Q: What does r2SCAN+rVV10 give for C5H5O2N3 (P21/m)?
A: The mean C Bader volume is 8.2 Å³, the mean H Bader volume is 5.5 Å³, the mean O Bader volume is 17.9 Å³ and the mean N Bader volume is 11.0 Å³.

Task: estimate the r2SCAN+rVV10 result for Se2O5 (P21/c).
Answer: E(VB) − E(VB−1) 0.00 eV